{"compound": "calcium ruthenium oxide (Ca₄RuO₆)", "space_group": "R-3c", "method": "r²SCAN", "modulus of elasticity in shear [GPa]": 60, "Young modulus [GPa]": 153}
{"compound": "copper nickel oxide (CuNi₃O₆)", "space_group": "Cmmm", "method": "r²SCAN", "modulus of elasticity in shear [GPa]": 80, "Young modulus [GPa]": 214}
{"compound": "Ti7NbN8", "space_group": "Fm-3m", "method": "r²SCAN", "modulus of elasticity in shear [GPa]": 197, "Young modulus [GPa]": 485}
{"compound": "Hf2Al4C5", "space_group": "R-3m", "method": "r²SCAN", "modulus of elasticity in shear [GPa]": 143, "Young modulus [GPa]": 346}
{"compound": "strontium vanadium oxide (SrV₃O₇)", "space_group": "Pmmn", "method": "r2SCAN+U", "modulus of elasticity in shear [GPa]": 23, "Young modulus [GPa]": 61}
{"compound": "Ti₂ON", "space_group": "P4/mmm", "method": "r²SCAN", "modulus of elasticity in shear [GPa]": 146, "Young modulus [GPa]": 367}
{"compound": "strontium lanthanum silicide (SrLaSi₄)", "space_group": "I-4m2", "method": "r²SCAN", "modulus of elasticity in shear [GPa]": 48, "Young modulus [GPa]": 117}
{"compound": "yttrium iridium germanide (Y₅Ir₄Ge₁₀)", "space_group": "P4/mbm", "method": "r²SCAN", "modulus of elasticity in shear [GPa]": 60, "Young modulus [GPa]": 155}
{"compound": "Fe-Co compound FeCo₄", "space_group": "I4/m", "method": "r²SCAN", "modulus of elasticity in shear [GPa]": 110, "Young modulus [GPa]": 279}
{"compound": "barium manganese gallium fluoride (BaMnGaF₇)", "space_group": "C2/c", "method": "r2SCAN+U", "modulus of elasticity in shear [GPa]": 28, "Young modulus [GPa]": 74}
{"compound": "thulium cobalt germanide (TmCoGe)", "space_group": "Pnma", "method": "r²SCAN", "modulus of elasticity in shear [GPa]": 72, "Young modulus [GPa]": 175}
{"compound": "Zr-Mo compound ZrMo₇", "space_group": "P4/mmm", "method": "r²SCAN", "modulus of elasticity in shear [GPa]": 102, "Young modulus [GPa]": 269}
{"compound": "strontium cadmium gallium oxide (SrCdGa₄O₈)", "space_group": "Imm2", "method": "r²SCAN", "modulus of elasticity in shear [GPa]": 39, "Young modulus [GPa]": 104}
{"compound": "Tm-Co-Ga compound TmCo₂Ga₃", "space_group": "P6/mmm", "method": "r²SCAN", "modulus of elasticity in shear [GPa]": 67, "Young modulus [GPa]": 171}
{"compound": "Hf3Pd4Ge4", "space_group": "Immm", "method": "r²SCAN", "modulus of elasticity in shear [GPa]": 71, "Young modulus [GPa]": 187}
{"compound": "GeS", "space_group": "Cmcm", "method": "r2SCAN+rVV10", "modulus of elasticity in shear [GPa]": 20, "Young modulus [GPa]": 49}
{"compound": "lithium nickel titanium oxide (LiNiTiO₄)", "space_group": "C2/c", "method": "r2SCAN+U", "modulus of elasticity in shear [GPa]": 68, "Young modulus [GPa]": 174}
{"compound": "mercury gallium sulfide (Hg₅Ga₂S₈)", "space_group": "I-4m2", "method": "r2SCAN+rVV10", "modulus of elasticity in shear [GPa]": 17, "Young modulus [GPa]": 47}
{"compound": "Zr-Ag-In compound Zr₆AgIn", "space_group": "Pm-3", "method": "r²SCAN", "modulus of elasticity in shear [GPa]": 54, "Young modulus [GPa]": 137}
{"compound": "Zr2AsO2", "space_group": "I4/mmm", "method": "r²SCAN", "modulus of elasticity in shear [GPa]": 79, "Young modulus [GPa]": 204}
{"compound": "HfVF6", "space_group": "Fm-3m", "method": "r²SCAN", "modulus of elasticity in shear [GPa]": 36, "Young modulus [GPa]": 94}
{"compound": "nickel aluminum oxide (Ni₃AlO₆)", "space_group": "P2₁/m", "method": "r²SCAN", "modulus of elasticity in shear [GPa]": 79, "Young modulus [GPa]": 200}
{"compound": "barium phosphide (BaP₃)", "space_group": "C2/m", "method": "r²SCAN", "modulus of elasticity in shear [GPa]": 26, "Young modulus [GPa]": 66}
{"compound": "Sc-Ni-In compound Sc₃Ni₂In₃", "space_group": "P-62m", "method": "r²SCAN", "modulus of elasticity in shear [GPa]": 47, "Young modulus [GPa]": 121}